Calculated properties

RuF₄ on Al-terminated RuAl(100) with 7.4 C atoms per nm² preadsorbed, in-plane cell area 1.07 nm²; rev-vdW-DF2 (remark: this method missed its lab check on clean surfaces; the surface itself rearranges; the layer rearranges into a lower form than its reference; the search may have missed a lower arrangement of the layer); binding energy to the surface (negative if bound) -7.97 eV; ΔΔE_ads vs. clean surface (positive = weaker binding) 0.42 eV
SiHCl₃ adsorbate on the Si termination of Mo₃Si(110) with an existing N(CH₃)₂ adlayer (3.7 N(CH₃)₂ nm⁻²), in-plane cell area 1.35 nm²; rev-vdW-DF2 (remark: this method missed its lab check on clean surfaces; the search may have missed a lower arrangement of the layer); binding energy to the surface (negative if bound) -0.35 eV